DFT results

compound & space group & theory & remark & mixing energy relative to Ba3HfTi2O9 and Sr3HfTi2O9 in the P-3m1 structure [meV/atom] \\
\hline
Ba2SrHfTi2O9 & P3m1 & GGA-PBE & doubtful: the cell and its end members may not have kept one structure & 2.830 \\
BaSr2HfTi2O9 & P-3m1, trigonal & GGA-PBE & doubtful: the cell and its end members may not have kept one structure & 3.849 \\